Calculated properties

Crystal	Symmetry	System	Theory	Remark	Result
Ga2BAs3	P3m1	at 1.5 GPa	mBJ	-	theoretical band gap 0.70 eV
Cs2AuTlI6	P4/mmm	at 4 GPa	DFT (LDA)	doubtful	DOS near E_F (about ±0.2 eV) 0.193 states/eV per atom